DFT results

compound	case	theory	remark	base-10 logarithm of the reaction probability per incident gas molecule at 300 °C, if not blocked by the layer
reaction Ru(CH3)Cp(CO)2* → Ru(CH3)Cp(CO)* + CO* on Ru(0001) precovered with 6.3 CH3 per nm²	1.59 nm² of surface per periodic cell	harmonic transition-state theory on RPBE//rev-vdW-DF2	the layer rearranges into a higher form than its reference, and a lower one may exist; the search may have missed a lower arrangement of the layer; any barrier to entering the layer is left out; may be too fast, as any rise to the separated fragments isn't counted	-25.0
the reaction SiH(CH3)3* → Si(CH3)3* + H* on Ir(111) precovered with 7.8 Cl per nm²	1.03 nm² cell	harmonic transition-state theory on r2SCAN+rVV10//rev-vdW-DF2	the same calculation in rev-vdW-DF2 missed its lab check on clean surfaces' barriers; the search may have missed a lower arrangement of the layer; any barrier to entering the layer is left out; may be too fast, as any rise to the separated fragments isn't counted	-4.7
reaction MoCp2Cl2* → Mo(cyclo[CCHCHCHCH])CpCl2* + H* on Mo(110) precovered with 5.7 CH3 per nm²	1.75 nm² of surface per periodic cell	harmonic transition-state theory on RPBE//rev-vdW-DF2	any barrier to entering the layer is left out; may be too fast, as any rise to the separated fragments isn't counted	-17.6
reaction Rh(C2H4)2(Cp)* → Rh(C2H4)2* + (Cp)* on Rh(211) precovered with 11.2 H per nm²	1.78 nm² of surface per periodic cell	harmonic transition-state theory on rev-vdW-DF2	this method missed its lab check on clean surfaces' barriers; no saddle, as the path falls straight to the products; may be too fast, as any rise to the separated fragments isn't counted	0.0
the reaction Si2H6* → 2 SiH3* on Si-terminated C54-TiSi2(111) precovered with 15.4 F per nm²	1.36 nm² cell	harmonic transition-state theory on optB88-vdW//rev-vdW-DF2	the same calculation in rev-vdW-DF2 missed its lab check on clean surfaces' barriers; the layer has a lower arrangement that the search missed; the surface itself rearranges; counts from the reactant's rearranged layer; the top may be too high, as its layer is in a higher form than the reactant's; may include a further rebuilding of the surface; only an estimate, as no saddle converged	-24.8
Ni(iPr-amd)2* → Ni(CH3CH(CH3)NC(CH3)NC(CH3)CH3)(iPr-amd)* + H* on Al/Ni-terminated NiAl(110) with 7.3 CH3 per nm² preadsorbed	1.64 nm² cell, iPr-amd: N,N'-diisopropylacetamidinate	harmonic transition-state theory on RPBE//rev-vdW-DF2	may be too fast, as any rise to the separated fragments isn't counted	-29.4
H2O* dissociation to OH* + H* on the Ru/Si termination of CsCl-type RuSi(110), O-precovered at 13.4 nm⁻²	0.97 nm² of surface per periodic cell	harmonic transition-state theory on r2SCAN+rVV10//rev-vdW-DF2	the same calculation in rev-vdW-DF2 missed its lab check on clean surfaces' barriers; the layer has a lower arrangement that the search missed; the surface itself rearranges; the layer rearranges into a higher form than its reference, and a lower one may exist; may include a further rebuilding of the surface; any barrier to entering the layer is left out	-2.9